First-principles data

compound  case  method  remark  reaction energy (each species adsorbed separately) [eV]
dissociation of adsorbed CH3CH2OH into adsorbed CH3CH2O and H on CH2CHCH2-precovered Rh(111) (3.0 CH2CHCH2 per nm²)  cell cross-section 1.01 nm^2  rev-vdW-DF2  not checked against measurements  -0.18